DFT results

Within r²SCAN, the 99Ru Mössbauer resonance in monoclinic CrNiRu3 (P2_1/m, no. 11) is found to have a mean isomer shift δ with respect to metallic ruthenium of 0.05 mm/s.
The 99Ru Mössbauer resonance in orthorhombic CrRuV (Amm2, no. 38) was studied in r²SCAN, where its mean isomer shift δ with respect to metallic ruthenium equals 0.09 mm/s.